First-principles data

Crystal, Space group, Case, Method, Remark, Result
NTa, Fm-3m, "isolated [100] nanowire with a diameter of 0.99 nm, made, 32 atoms per unit cell, composition Ta16N16", r²SCAN, "magnetic here, unlike the bulk, perhaps spuriously; functionals differ widely on its moments", density of states at the Fermi level 0.343 states/(eV atom)
N on O's site near the interface of amorphous HfO2 on amorphous In3GaZn2O8, -, "0.5 Å into the amorphous In3GaZn2O8 from interface 1, at a site bonded to 1 Ga + 1 Hf + 1 Zn", TASK, one site in one model; a metastable level in HSE06; the glass itself may hold the carrier; includes a wider rearrangement of the stack; not converged with the cell's size; its depth differs with its charge; the same calculation in HSE06 missed its lab check, thermodynamic transition level ε(+5/+4) relative to the valence band maximum of amorphous In3GaZn2O8 1.14 eV; thermodynamic transition level ε(+4/+3) relative to the valence band maximum of amorphous In3GaZn2O8 0.14 eV
zinc-blende AlAs, -, "complex formed by a C-on-As substitution and a H interstitial, q = -2, C2v", PBEsol at r²SCAN's lattice, -, mean H–Al distance over 2 neighbors of the defect H atom in a 64-site cell with one k-point 1.833 angstrom; mean C–Al distance over 4 neighbors of the defect C atom in a 64-site cell with one k-point 2.003 angstrom
elementary step MoBr3* + * → MoBr2* + Br* on Mo5Si3(110) with Si termination, -, -, r²SCAN+rVV10//rev-vdW-DF2, the same calculation in rev-vdW-DF2 missed its lab check, "ETS − EIS, with the adsorbed reactant as initial state 0.45 eV"